Simulation summary

Within r2SCAN+rVV10, AlTiS3 in R3m is found to have a volume per atom of 18 Å³/atom. AgCo(SeO3)2 in R3, rhombohedral was studied in r2SCAN+U, where its volume per atom equals 13 Å³/atom. Al3MoSi2O10 in Pm, monoclinic was studied in DFT (r2SCAN), where its volume per atom equals 11 Å³/atom. Within DFT (r2SCAN), the lithium protactinium uranium oxide LiPaUO6 in C2/m, monoclinic is found to have a volume per atom of 12 Å³/atom. Within r2SCAN+U, Cr2WO4Cl4 in I41/amd is found to have a volume per atom of 26 Å³/atom. Within DFT (r2SCAN), the barium magnesium iridium oxide Ba2MgIrO6 in R-3m, rhombohedral is found to have a volume per atom of 14 Å³/atom. VSb3S6 in P21/m, monoclinic was studied in r2SCAN+rVV10, where its volume per atom equals 23 Å³/atom. AuSbTe3 in P-3m1, trigonal was studied in r2SCAN+rVV10, where its volume per atom equals 28 Å³/atom. Within DFT (r2SCAN), the scandium germanide Sc3Ge in Cmcm, orthorhombic is found to have a volume per atom of 22 Å³/atom. Within DFT (r2SCAN), the tantalum carbide Ta3C in C2/m, monoclinic is found to have a volume per atom of 15 Å³/atom. Within r2SCAN+rVV10, SiTe3 in Pna21, orthorhombic is found to have a volume per atom of 34 Å³/atom. Sc4As2S3 in C2 was studied in r2SCAN+rVV10, where its volume per atom equals 21 Å³/atom. Within DFT (r2SCAN), half-Heusler VCoSb is found to have a volume per atom of 16 Å³/atom. the nickel scandium selenide NiSc2Se5 in P-3m1, trigonal was studied in r2SCAN+rVV10, where its volume per atom equals 22 Å³/atom. Within DFT (r2SCAN), the yttrium zirconium iridium oxide YZrIrO6 in P-1, triclinic is found to have a volume per atom of 13 Å³/atom. TiGaSn in P1 was studied in DFT (r2SCAN), where its volume per atom equals 22 Å³/atom.